formula; symmetry; method; calculated E_g [eV]; experiment
In4Te3; Pnnm; HSEsol; 0.51; band gap 0.48 eV (In4Se3 type, orthorhombic, direct)